First-principles data

Ba2TiSnO6 (Fm-3m), neutral tin self-interstitial, 30-atom cell, from the pure elements by SCAN (remark: doubtful: it includes the strain energy of another functional's geometry) → energy of formation 10.2 eV